DFT results

formula, symmetry, method, remark, formation energy per atom [eV/atom], expt.
TiTa2NbC4, #160, DFT (r2SCAN), doubtful: it includes the strain energy of another functional's geometry, -0.82, -
ordered ZrS1.5Se0.5, #156, DFT (PBE), doubtful: it includes the strain energy of another functional's geometry, -1.56, -
ordered Ge0.5Si0.5C, #160, DFT (PBEsol), -, 0.06, -
zinc-blende CdTe, F-43m, DFT (r2SCAN), -, -0.56, "formation enthalpy = -24.33 kcal/mol (ZnS type, 298 K)"
ordered In0.5Ga0.5N, #166, DFT (PBEsol), doubtful: it includes the strain energy of another functional's geometry, -0.15, -
SrAl2SnO6, P-3m1, rSCAN, doubtful: it includes the strain energy of another functional's geometry, -2.64, -
Ge2ScGaTe5, #160, DFT (LDA), -, -0.42, -
Ni4SiGe3, Cm, PBE+rVV10L, doubtful: it includes the strain energy of another functional's geometry, -0.33, -
TiZrN2, P-6m2, DFT (LDA), -, -2.28, -
Gd5In2Bi6, P2/m, PBE+U, -, -0.56, -
HgPbO3, #63, SevenNet-0 (machine-learned potential), -, -0.59, -
Mg5HgTe6, #156, MACE-MPA-0 (machine-learned potential), -, -0.78, -
KFeSSe, #9, DFT (r2SCAN), not the ground state; doubtful: it includes the strain energy of another functional's geometry, -0.85, -
ZrWO5, #38, DFT (PBE), -, -2.58, -
SnSi2O6, #21, DFT (PBE), doubtful: it includes the strain energy of another functional's geometry, -2.26, -
ordered Hf0.5Zr0.5SeTe, #164, r2SCAN+D3(BJ), -, -1.27, -